ordered Ga₀.₂Al₀.₈P (Imm2, #44), neutral Al-site vacancy (site 1 of 2), 30-atom cell by PBEsol+D3 (remark: doubtful: the moment doesn't fit the electron count, so bands are partly filled on this k-mesh) => net spin moment of the cell 1.222 μB, largest spin moment on one atom 0.283 μB
AgCd₂CCl (Pm, #6), Ni at the Ag position, 1 in 6 by r2SCAN => lattice constant a 4.298 Å, lattice constant b 4.617 Å, lattice constant c 4.610 Å, mean distance from the doped site to its 2 nearest neighbours 1.909 Å, change in volume per atom -1.308 %
ordered In₀.₂Ga₀.₄Al₀.₄N (Cm, #8), neutral Ga-site vacancy (site 2 of 2), 30-atom cell by PBE => net spin moment of the cell 3 μB, largest spin moment on one atom 0.755 μB
TiNbC (P3m1, #156) by PET-OMAD-S (machine-learned potential) (remark: doubtful: the cell is unstable against strain in DFT) => shear modulus (Hill average) 71.25 GPa, Young's modulus (Hill average) 186.6 GPa, elastic constant C11 344.3 GPa, elastic constant C12 85.00 GPa, elastic constant C13 83.56 GPa, elastic constant C33 283.0 GPa
Ga₂NP (P3m1, #156), Si at the Ga position (next to 1 N), 25% Si by LDA+SOC (remark: doubtful) => density of states within about 0.4 eV of the Fermi level 0.193 states/eV per atom
Ti₃Co₃Si₂Ge (P-6, #174) by MACE-MPA-0 (machine-learned potential) => volume 13.2 Å³/atom
(110)-oriented zinc-blende gallium(III) nitride surface (F-43m, #216), 4.8 Å film by vdW-DF => calculated smallest direct gap 1.781 eV; vs observed: bulk GaN (zincblende, F-43m): band gap = 3.3 eV (0 K, direct)
Pb₃S₂Se (P-3m1, #164) by LAK (remark: doubtful: it includes the strain energy of another functional's geometry) => energy of formation -0.72 eV/atom
(010)-oriented ζ-Fe2N-type tungsten semicarbide surface, 12.1 Å film by PBEsol => work function 4.43 eV; vs observed: W2C (phase not stated): work function = 4.58 eV (Richardson constant 190 A/cm2K2)
In₂AlP₂Sb (I-4m2, #119), Ge at the In position, 1 in 10 by vdW-DF-cx (remark: doubtful: it includes the strain energy of another functional's geometry) => substitution energy 0.80 eV
(10-10)-oriented manganese bismuth surface (P6₃/mmc, #194), 7.5 Å film by PBE => surface energy 0.63 J/m2
lithium hydroxide, neutral O-site vacancy in a sheet, 24-atom cell by r2SCAN (remark: doubtful) => electron affinity 1.18 eV
ordered W₀.₅Mo₀.₅ (Cmmm, #65) by LDA => density of states within about 0.2 eV of the Fermi level 0.575 states/eV per atom
MoSeTe (R3m) by LDA => hole mass (harmonic mean over directions) 1.007 m_e
orthorhombic calcium chloride (Pnnm, #58), Se at the Cl position, 1 in 16 by r2SCAN => lattice constant a 6.252 Å, lattice constant b 6.544 Å, lattice constant c 4.168 Å, mean distance from the doped site to its 3 nearest neighbours 2.903 Å, change in volume per atom 0.834 %
Ge₃CSi₄O₁₆ (C2, #5) by PBE => volume 14.0 Å³/atom